GGA-PBEsol run on epsilon-SnAg₃ [No. 59], Sb_{Sn}, 12.5% Sb substitution finished: lattice parameter a = 4.759 Å, b-axis length = 5.963 Å, cell length c = 5.140 Å, avg. dopant–NN distance (12 neighbors) = 2.977 Å, lattice volume change on a per-atom basis = 0.410 %
SevenNet-0 (machine-learned potential) run on ordered In₀.₅AlGa₀.₅O₃ [No. 8] finished: transverse sound velocity v_t of the polycrystalline aggregate = 3.556 km s⁻¹, Debye temperature from elastic wave velocities = 527.9 K
SevenNet-0 (machine-learned potential) run on α-Ta₂C, (101̄0) slab, 5.4 Å slab finished: surface energy = 3.07 J/m^2
GGA-PBE run on MoAl [No. 65] finished: lattice parameter a = 3.313 Å, b-axis length = 4.332 Å, cell length c = 4.270 Å, ρ = 6.662 g cm⁻³, mean NN distance = 2.702 Å, smallest interatomic separation = 2.702 Å
PET-OMat-S (machine-learned potential) run on CsRb3H4 [Pm-3m], neutral Rb interstitial, 32-atom cell, from the pure elements finished: E_f = 1.60 eV
PBE+D3(BJ) run on In₂PBr [No. 31] finished: ΔH_f = -0.33 eV/atom
GGA-PBE run on NbTa₂Ge₆ [No. 21], (001) slab, 13.6 Å slab finished: surface energy = 1.74 J/m^2
r²SCAN run on RuBiO₃ [No. 161] (remark: doubtful: it includes the strain energy of another functional's geometry) finished: ΔH_f = -1.09 eV/atom
r²SCAN run on vacancy-ordered double perovskite Rb2SnCl6 [Fm-3m] (remark: doubtful: it includes the strain energy of another functional's geometry) finished: ΔH_f = -1.76 eV/atom [experiment: formation enthalpy = -1529 kJ/mol (single crystal, 298 K)]
PET-MAD-S 1.6 (machine-learned potential) run on LiAgCl₂ [No. 166] finished: cell volume per atom = 19.3 Å³ per atom
GGA-PBE run on orthorhombic ZnGeN2 [Pna21], (100) surface, 5.4 Å film finished: IP = 5.46 eV
TPSS run on monoclinic GaInO₃ (remark: doubtful) finished: hole effective mass (harmonic mean over directions) = 0.625 m_0
GGA-PBEsol run on TiHf₂N₃ [No. 139], Nb_{Hf}, 1 out of 10 finished: density of states within about 0.4 eV of the Fermi energy = 0.356 states/eV per atom
LDA run on L1₁-ordered CuPt, (101̄0) slab, 3.9 Å slab finished: E_vac − E_F = 5.55 eV
GGA-PBEsol run on ordered AlAs₀.₂₅P₀.₇₅ [No. 186] finished: ΔH_f = -0.53 eV/atom
GGA-PBEsol run on BaPCl [No. 9] finished: ΔH_f = -1.05 eV/atom
LDA run on ordered In₀.₅Al₁.₅BN₃ [No. 1] finished: cell volume per atom = 9.8 Å³ per atom
GGA-PBEsol run on ordered In₀.₅Al₀.₅P₀.₅As₀.₅ [No. 156], neutral Al_{In}, 36-atom host supercell finished: average displacement of first-nearest-neighbor atoms away from the defect site = -0.133 Å, maximum host-atom displacement = 0.142 Å
RPBE run on GaAl5P2As4 [Cm], (010) surface, 18.0 Å film finished: calculated direct gap E_g,dir = 1.524 eV
MACE-MPA-0 (machine-learned potential) run on AlCoPt [No. 107], (100) slab, 5.5 Å slab finished: surface energy = 1.48 J/m^2
PET-OMat-S (machine-learned potential) run on Ti₂ZrN₃ [No. 71] (remark: without LO-TO splitting) finished: maximum zone-center phonon frequency (no LO-TO splitting) = 551 cm⁻¹
rVV10 run on SnTiSe₄ [No. 10] finished: average interlayer distance d = 5.980 Å
GGA-PBE run on CoIrSi₂ [No. 4], (001) slab, 4.6 Å slab finished: surface energy = 1.46 J/m^2
PET-OMat-S (machine-learned potential) run on ordered GaSe₀.₇₅S₀.₂₅ [No. 156], As_{Se} (site 2 of 3), 1 out of 12 (remark: doubtful: it includes the strain energy of another functional's geometry) finished: substitution energy = 1.46 eV